Computed values

CuAg2Br3 in P-3m1 by PBE+D3(BJ) (remark: without LO-TO splitting) => highest phonon wavenumber at q = 0 (without LO–TO splitting) 151 cm-1
Ge3HfO8 in Immm, +0.75% uniaxial strain along [010] by GLLB-SC => average electron effective mass 0.32 m₀
TaCu2LaBa2O8 in P4/mmm by r2SCAN => E_form -2.69 eV/atom
InBN2 in P3m1 by PBEsol => average electron effective mass 0.18 m₀
Rb3TaNb2O9 in Cm by PBEsol (remark: doubtful) => harmonic average of the effective mass of holes over crystal directions 1.746 m₀
Mo3C2P in R32, +1% biaxial strain in the (0001) plane by PET-OMat-S (machine-learned potential) => ΔE vs. the undeformed cell 3.354 meV atom⁻¹, average of the two in-plane principal stresses (tension taken as positive) 4.423 GPa
Mo2WS6, 2D slab, +2.4% biaxial strain in its plane by TPSS => average electron effective mass 0.36 m₀
NiBr2, 2D slab by r2SCAN => average in-plane Young's modulus of the sheet 50.30 N/m, largest single-site spin moment (m_max) 1.542 Bohr magnetons
NbAlPb2O6 in P4/mmm by PBE => E_form -2.12 eV/atom
NbTiZrN3 in Imm2, -2.4% biaxial strain in the (001) plane, other dimensions held by PBEsol => density of states within about 0.2 eV of the Fermi energy 0.365 states/eV per atom, ΔE vs. the undeformed cell 28.71 meV atom⁻¹, average of the two in-plane principal stresses (tension taken as positive) -18.88 GPa
Co4Fe2W6B in Fd-3m by PBE => largest single-site spin moment (m_max) 0.000 Bohr magnetons
PbSnSi4Ge6 in Pm, -4.5% biaxial strain in the (010) plane by optB88-vdW => density of states within about 0.4 eV of the Fermi energy 0.078 states/eV per atom, ΔE vs. the undeformed cell 43.28 meV atom⁻¹, average of the two in-plane principal stresses (tension taken as positive) -6.135 GPa
Na3BrI2 in P-3m1, +3% biaxial strain in the (0001) plane by PBE => ΔE vs. the undeformed cell 4.192 meV atom⁻¹, average of the two in-plane principal stresses (tension taken as positive) 0.795 GPa
HfAl2BaO6 in Imm2 by PW91 (remark: doubtful: it includes the strain energy of another functional's geometry) => E_form -3.07 eV/atom
AuAg7InSn in Pm by vdW-DF-C09 => E_form 0.06 eV/atom
Ti2SiGe in C2/m, -3.6% biaxial strain in the (001) plane by PBEsol => average volume per atom 14.5 Å³ per atom
InSc2YN4 in Pmm2 by GW (G0W0 from PBE) => computed E_gap 1.39 eV
MoO3 in Pna21, +2.25% shear strain between [001] and [010] by LDA => ΔE vs. the undeformed cell 1.269 meV atom⁻¹, tangential stress 1.346 GPa
AuFe3 in Pm-3m by LDA => lowest optical phonon frequency at Γ (imaginary shown as negative) 138.4 cm-1
Yb2SO in P4/mmm by PBE => average volume per atom 18.1 Å³ per atom
SnFe4Ge7 in Amm2, +2% biaxial strain in the (100) plane, other dimensions held by PBEsol => magnetic moment per atom 0.42 μB per atom
SnSi4C5 in I-4m2, +0.75% biaxial strain in the (001) plane by PBE => perpendicular strain ε⊥ along the (001) normal -0.541 %
orthorhombic PtSi, +3% biaxial strain in the (100) plane by PBE => computed E_gap 0.00 eV; vs measured: unstrained PtSi (B31, Pnma): band gap 0 eV (a metal, no gap)
InScYN3 in Pm by PBE => average electron effective mass 0.47 m₀
Hg3Mg3As2P in P-6 by PET-OMat-S (machine-learned potential) => arithmetic mean of the Voigt and Reuss shear moduli 8.62 GPa, VRH-averaged elastic modulus E 24.47 GPa, single-crystal elastic constant C11 70.37 GPa, single-crystal elastic constant C12 53.24 GPa, single-crystal elastic constant C13 35.82 GPa, single-crystal elastic constant C33 69.18 GPa
TaTi3Si4 in Pmmm, at 4.5 GPa by LAK => density of states within about 0.2 eV of the Fermi energy 0.507 states/eV per atom
FeCuBaYO5 in P4mm, +3% uniaxial strain along [001] by LDA => computed E_gap 0.00 eV
SnTl2Te3 in C2/m, +1.2% biaxial strain in the (001) plane by HSE06@PBE => computed E_gap 0.43 eV
thortveitite-type In2Si2O7 by mBJ (remark: doubtful) => harmonic average of the effective mass of holes over crystal directions 2.916 m₀
AlBaAsO3F2 in P-62c by PBEsol => crystallographic density Dx 4.805 g/cm^3, average nearest-neighbor distance 1.969 Å, unit cell dimension a 5.577 Å, unit-cell edge length c 8.345 Å, avg. NN distance at the As site (3 neighbors) 1.990 Å
Th2AsPTe2 in P-4m2 by SevenNet-0 (machine-learned potential) (remark: without LO-TO splitting) => highest phonon wavenumber at q = 0 (without LO–TO splitting) 220 cm-1
Cd3SSe2 in Immm by LDA => bulk modulus 79 GPa